First-principles data

| compound | case | method | remark | result |
|---|---|---|---|---|
| isolated neutral B–Tl atom pair | lowest electronic state found, relative to the separate atoms | scalar-relativistic CCSD(T) | not checked against measurements; lacks spin-orbit coupling, which matters here | interaction energy (0.8 Å apart) 138.3 eV; interaction energy (0.9 Å apart) 85.59 eV; interaction energy (1 Å apart) 54.32 eV; interaction energy (1.1 Å apart) 35.00 eV; interaction energy (1.2 Å apart) 22.62 eV; interaction energy (1.3 Å apart) 14.46 eV |
| isolated neutral Mn–Zr atom pair | lowest electronic state found, relative to the separate atoms | scalar-relativistic ωB97M-V | not checked against measurements | interaction energy (0.25 Å apart) 10241.6 eV; interaction energy (0.3 Å apart) 6782.8 eV; interaction energy (0.35 Å apart) 4505.0 eV; interaction energy (0.4 Å apart) 3122.9 eV; interaction energy (0.45 Å apart) 2243.0 eV; interaction energy (0.5 Å apart) 1641.9 eV |